Simulation summary

Rb3Ti8O8N4 (P21/m, No. 11) by r2SCAN meta-GGA => density ρ 4.85 g/cm3, energy relative to the most stable decomposition products 25 meV per atom, cohesive energy of the solid 6.05 eV atom⁻¹, Fermi-level density of states 0.30 per eV per atom
T′-Nd2CuO4, (103) slab, on: anion by r2SCAN meta-GGA => anion-site hydrogen adsorption energy ΔE_ads -1.79 eV